Simulation summary

We ran HSE06 hybrid DFT on Ga2TeSe2 [Cc] and found that its clamped-ion dielectric permittivity ε(∞) is 7.07, its refractive index n is 2.66, its birefringence is 0.098, its R (below Eg) is 0.206 and its electronic polarisability is 21.9 Å³ per formula unit.
We ran HSE06 hybrid DFT on Ca₄SrO₅ [C2/m] and found that its clamped-ion dielectric permittivity ε(∞) is 3.35, its refractive index n is 1.83, its birefringence is 0.000, its R (below Eg) is 0.086 and its electronic polarisability is 15.2 Å³ per formula unit.
We ran HSE06 hybrid DFT on CdEr₂S₄ [Fd3̄m] and found that its clamped-ion dielectric permittivity ε(∞) is 5.29, its refractive index n is 2.30, its birefringence is 0.000, its R (below Eg) is 0.155 and its electronic polarisability is 24.4 Å³ per formula unit.
When ScBaS₂F [P4/mmm] is calculated with r2SCAN meta-GGA, the clamped-ion dielectric permittivity ε(∞) is 5.36, the phonon contribution to the static permittivity is 17.6, the refractive index n is 2.31, the birefringence is 0.413, the R (below Eg) is 0.157 and the electronic polarisability is 15.3 Å³ per formula unit.
We ran HSE06 hybrid DFT on Ba2Ag(PO4)2 [C2/m] and found that its clamped-ion dielectric permittivity ε(∞) is 3.05, its refractive index n is 1.75, its birefringence is 0.273, its R (below Eg) is 0.074 and its electronic polarisability is 21.1 Å³ per formula unit.
We ran r²SCAN and r²SCAN+rVV10 on ZrHfSeS₅ [Pm] and found that its clamped-ion dielectric permittivity ε(∞) is 7.37, its phonon contribution to the static permittivity is 3.25, its refractive index n is 2.71, its birefringence is 0.562, its R (below Eg) is 0.213 and its electronic polarisability is 27.7 Å³ per formula unit.
We ran HSE06 hybrid DFT on Ni2CrO2(BO3) [Pbam] and found that its clamped-ion dielectric permittivity ε(∞) is 4.18, its refractive index n is 2.04, its birefringence is 0.058, its R (below Eg) is 0.118 and its electronic polarisability is 10.3 Å³ per formula unit.
When TaSr₂O₃N [Immm] is calculated with HSE06 hybrid DFT, the clamped-ion dielectric permittivity ε(∞) is 4.86, the refractive index n is 2.20, the birefringence is 0.436, the R (below Eg) is 0.141 and the electronic polarisability is 13.8 Å³ per formula unit.
We ran HSE06 hybrid DFT on PbCsPO₄ [Pnma] and found that its clamped-ion dielectric permittivity ε(∞) is 3.06, its refractive index n is 1.75, its birefringence is 0.048, its R (below Eg) is 0.074 and its electronic polarisability is 12.5 Å³ per formula unit.
We ran HSE06 hybrid DFT on Mn₂Zn₄K₂Si₄O₁₅ [Imm2] and found that its clamped-ion dielectric permittivity ε(∞) is 2.71, its refractive index n is 1.65, its birefringence is 0.015, its R (below Eg) is 0.060 and its electronic polarisability is 32.1 Å³ per formula unit.
When NbBr₄ [C2/m] is calculated with HSE06 hybrid DFT, the clamped-ion dielectric permittivity ε(∞) is 5.02, the refractive index n is 2.24, the birefringence is 0.547, the R (below Eg) is 0.147 and the electronic polarisability is 19.6 Å³ per formula unit.
When Ga₃Cu₃SiSe₈ [P4̄] is calculated with r2SCAN meta-GGA, the clamped-ion dielectric permittivity ε(∞) is 8.30, the phonon contribution to the static permittivity is 2.32, the refractive index n is 2.88, the birefringence is 0.005, the R (below Eg) is 0.235 and the electronic polarisability is 57.0 Å³ per formula unit.
When MoCu₃O₃F₃ [R3] is calculated with r2SCAN meta-GGA, the clamped-ion dielectric permittivity ε(∞) is 9.33, the phonon contribution to the static permittivity is 7.92, the refractive index n is 3.05, the birefringence is 0.950, the R (below Eg) is 0.257 and the electronic polarisability is 21.0 Å³ per formula unit.
We ran r²SCAN+U and HSE06 on WLuO₄ [P2/c] and found that its clamped-ion dielectric permittivity ε(∞) is 4.60, its phonon contribution to the static permittivity is 13.3, its refractive index n is 2.15, its birefringence is 0.089, its R (below Eg) is 0.133 and its electronic polarisability is 9.21 Å³ per formula unit.
We ran r²SCAN and r²SCAN+rVV10 on Ge4Se3S [P-1] and found that its clamped-ion dielectric permittivity ε(∞) is 12.3, its phonon contribution to the static permittivity is 6.77, its refractive index n is 3.50, its birefringence is 0.168, its R (below Eg) is 0.309 and its electronic polarisability is 34.7 Å³ per formula unit.
We ran r2SCAN meta-GGA on SrSe₂O₅ [P1̄] and found that its clamped-ion dielectric permittivity ε(∞) is 3.16, its phonon contribution to the static permittivity is 4.69, its refractive index n is 1.78, its birefringence is 0.109, its R (below Eg) is 0.078 and its electronic polarisability is 12.8 Å³ per formula unit.
When Sc₂Sr₃O₅Se [P4/mmm] is calculated with HSE06 hybrid DFT, the clamped-ion dielectric permittivity ε(∞) is 4.18, the refractive index n is 2.04, the birefringence is 0.004, the R (below Eg) is 0.118 and the electronic polarisability is 22.4 Å³ per formula unit.
We ran r2SCAN meta-GGA on Cu₆La₄CaS₁₀ [P1̄] and found that its clamped-ion dielectric permittivity ε(∞) is 8.04, its phonon contribution to the static permittivity is 9.68, its refractive index n is 2.84, its birefringence is 0.119, its R (below Eg) is 0.229 and its electronic polarisability is 69.9 Å³ per formula unit.
When Li₂B₂Se₅ [C2/c] is calculated with r2SCAN meta-GGA, the clamped-ion dielectric permittivity ε(∞) is 6.51, the phonon contribution to the static permittivity is 2.87, the refractive index n is 2.55, the birefringence is 0.329, the R (below Eg) is 0.191 and the electronic polarisability is 25.9 Å³ per formula unit.
We ran HSE06 hybrid DFT on Ba₂H₃I [P3̄m1] and found that its clamped-ion dielectric permittivity ε(∞) is 4.11, its refractive index n is 2.03, its birefringence is 0.041, its R (below Eg) is 0.115 and its electronic polarisability is 17.3 Å³ per formula unit.
We ran HSE06 hybrid DFT on Al₂Sr₅F₁₆ [Ccce] and found that its clamped-ion dielectric permittivity ε(∞) is 2.04, its refractive index n is 1.43, its birefringence is 0.009, its R (below Eg) is 0.031 and its electronic polarisability is 20.2 Å³ per formula unit.
When V₂PtBaO₈ [C2/m] is calculated with HSE06 hybrid DFT, the clamped-ion dielectric permittivity ε(∞) is 4.16, the refractive index n is 2.04, the birefringence is 0.184, the R (below Eg) is 0.117 and the electronic polarisability is 22.3 Å³ per formula unit.
When VNbF₆ [Fm3̄m] is calculated with r²SCAN+U and HSE06 (remark: has imaginary modes), the clamped-ion dielectric permittivity ε(∞) is 2.69, the phonon contribution to the static permittivity is 1.97, the refractive index n is 1.64, the birefringence is 0.000, the R (below Eg) is 0.059 and the electronic polarisability is 11.3 Å³ per formula unit.
We ran r2SCAN meta-GGA on TaFeRuAl [F-43m] and found that its clamped-ion dielectric permittivity ε(∞) is 27.9, its phonon contribution to the static permittivity is 22.6, its refractive index n is 5.28, its birefringence is 0.000, its R (below Eg) is 0.465 and its electronic polarisability is 11.7 Å³ per formula unit.
We ran HSE06 hybrid DFT on CuBS₂ [P2₁] and found that its clamped-ion dielectric permittivity ε(∞) is 6.82, its refractive index n is 2.61, its birefringence is 0.252, its R (below Eg) is 0.199 and its electronic polarisability is 9.94 Å³ per formula unit.
We ran r²SCAN+rVV10 and HSE06 on K6MnS4 [P63mc] and found that its clamped-ion dielectric permittivity ε(∞) is 3.25, its phonon contribution to the static permittivity is 3.21, its refractive index n is 1.80, its birefringence is 0.014, its R (below Eg) is 0.082 and its electronic polarisability is 32.4 Å³ per formula unit.
When SnBeP₂ [I4̄2d] is calculated with HSE06 hybrid DFT, the clamped-ion dielectric permittivity ε(∞) is 9.36, the refractive index n is 3.06, the birefringence is 0.076, the R (below Eg) is 0.257 and the electronic polarisability is 14.0 Å³ per formula unit.
We ran r²SCAN+U and HSE06 on MnLaTeO₆ [C2/c] and found that its clamped-ion dielectric permittivity ε(∞) is 3.83, its phonon contribution to the static permittivity is 11.9, its refractive index n is 1.96, its birefringence is 0.181, its R (below Eg) is 0.105 and its electronic polarisability is 14.2 Å³ per formula unit.
We ran HSE06 hybrid DFT on ZnCa₂AsP [Cmc2₁] and found that its clamped-ion dielectric permittivity ε(∞) is 8.36, its refractive index n is 2.89, its birefringence is 0.052, its R (below Eg) is 0.236 and its electronic polarisability is 19.3 Å³ per formula unit.
We ran r²SCAN+U and HSE06 on Cr3Ti4(PO4)6 [P-1] and found that its clamped-ion dielectric permittivity ε(∞) is 3.21, its phonon contribution to the static permittivity is 5.44, its refractive index n is 1.79, its birefringence is 0.050, its R (below Eg) is 0.081 and its electronic polarisability is 43.5 Å³ per formula unit.
We ran r²SCAN and r²SCAN+rVV10 on Mg₄TeSe₂S [P4̄m2] and found that its clamped-ion dielectric permittivity ε(∞) is 4.38, its phonon contribution to the static permittivity is 2.45, its refractive index n is 2.09, its birefringence is 0.001, its R (below Eg) is 0.125 and its electronic polarisability is 27.1 Å³ per formula unit.
We ran HSE06 hybrid DFT on MoWO₆ [Amm2] and found that its clamped-ion dielectric permittivity ε(∞) is 4.70, its refractive index n is 2.17, its birefringence is 0.360, its R (below Eg) is 0.136 and its electronic polarisability is 14.9 Å³ per formula unit.